DFT results

## cubic Mo-Al compound Mo3Al [Pm-3n, No. 223], platinum dopant on an aluminum site (Pt_Al), element-rich limits at μi = μi(pure element) or where a vacancy formation energy reaches zero, other compounds neglected
optB86b-vdW on r2SCAN geometries results
remark: not checked against measurements
Pt impurity formation energy in the Mo-rich limit, referenced to bulk Pt: -0.31 eV
Pt impurity formation energy in the Al-rich limit, referenced to bulk Pt: 0.60 eV

## cubic Mo3Si (molybdenum silicide) [Pm-3n, No. 223], manganese dopant on a molybdenum site (Mn_Mo)
RPBE on r2SCAN geometries results
remark: not checked against measurements
solution energy of Mn relative to bulk Mn and bulk Mo: 0.47 eV

## orthorhombic IrSi (iridium silicide) [Pnma, No. 62], vanadium dopant on an iridium site
optB86b-vdW on r2SCAN geometries results
remark: not checked against measurements
solution energy of V relative to bulk V and bulk Ir: 0.67 eV

## hexagonal MoP (molybdenum phosphide) [P-6m2, No. 187], silicon dopant on a molybdenum site (Si_Mo)
r²SCAN results
remark: not checked against measurements
solution energy of Si relative to bulk Si and bulk Mo: 4.17 eV

## cubic Ta [Im-3m, No. 229], B bound to a monovacancy, B coordination: 9 Ta, incl. E_f(vacancy), B source: B2H6, H2 released
r2SCAN+rVV10 on rescaled r2SCAN geometries results
remark: not checked against measurements
heat of solution without zero-point correction: 1.88 eV
energy of solution corrected for zero-point vibrations using r2SCAN frequencies: 1.48 eV

## MoC [P-6m2], Au on Mo's site
optB86b-vdW on r2SCAN geometries results
remark: not checked against measurements
solution energy of Au relative to bulk Au and bulk Mo: 4.85 eV

## amorphous Ta4N with one added V atom, initial guess: largest voids, structure relaxed, mean across sites
RPBE on r2SCAN geometries results
remark: not checked against measurements; a learned potential made the glass
solution energy referenced to bulk V: -0.04 eV

## RuSi [Pm-3m], Ta on Si's site
RPBE on r2SCAN geometries results
remark: not checked against measurements; may not be converged with the cell's size
solution energy of Ta relative to bulk Ta and bulk Si: 0.88 eV